Calculated properties

* WMo3Te8 (space group Pmm2), -1% uniaxial strain along [001]: optB88-vdW (remark: doubtful) electron effective mass 0.49 mₑ
* Al3BAs4 (space group R3m): SCAN electron effective mass 0.13 mₑ
* SBT (space group I4/mmm), at 6 GPa: AM05 electron effective mass 0.40 mₑ
* Zn2Mg2Si4P3N5 (space group P1), ε_[100] = -2%, uniaxial: PBE electron effective mass 0.63 mₑ
* BiSbTe3, 2D sheet, in-plane strain: -1.5%, biaxial: PBEsol electron effective mass 0.09 mₑ
* In3GaAlP5 (space group Imm2), +1.8% shear strain between [100] and [010]: r2SCAN electron effective mass 0.14 mₑ
* MnCdSeTe (space group R3m), ferromagnetically ordered: PBE electron effective mass 0.06 mₑ
* Ti2La3N3O4 (space group I-4m2), ε_[110] = -2%, uniaxial: PBE electron effective mass 0.46 mₑ